Computed values

PBEsol run on ScNi2Ag [P4/mmm], Ti_Sc, 1 in 8 finished: density of states within about 0.4 eV of the Fermi level = 0.588 states/eV per atom